Simulation summary

SiGe (space group P$\bar{6}$m2), (10$\bar{1}$0) plane strained biaxially by +2.4%, remaining dimensions unchanged by GFN1-xTB (tight binding) => lowest optical phonon at the zone centre (negative if imaginary) 49.95 cm⁻¹
Al$_{4}$B$_{4}$N$_{7}$P (space group Pmm2) by rev-vdW-DF2 => hole mass (harmonic mean over directions) 1.056 m_e
P$_{2}$S$_{5}$ (space group Fdd2) by HSE06@PBE => calculated smallest direct gap 2.556 eV
hcp Al (space group P63/mmc) by DFT-PBEsol => elastic constant C13 56.89 GPa, elastic constant C33 121.8 GPa, elastic constant C44 14.14 GPa, Poisson's ratio (Hill average) 0.369, longitudinal speed of sound in a polycrystal 6.322 km/s, transverse speed of sound in a polycrystal 2.876 km/s; vs expt.: Al (Fm-3m): Poisson's ratio = 0.346 (300 K), longitudinal speed of sound = 6400 m/s (298 K), transverse speed of sound = 3111 m/s, or 3.111 km/s (293 K)